Calculated properties

Task: estimate the DD-RSH-CAM result for Zn on C's site in Si2CN4 (space group Aea2).
Answer: nearest-neighbour distance d_NN of Zn (neighbour: N), charge +3 1.90 angstrom, Zn off-site displacement, q = +3 1.82 angstrom, nearest-neighbour distance d_NN of Zn (neighbour: N), charge +2 1.92 angstrom, Zn off-site displacement, q = +2 1.61 angstrom, nearest-neighbour distance d_NN of Zn (neighbour: N), charge +1 1.89 angstrom and Zn off-site displacement, q = +1 1.49 angstrom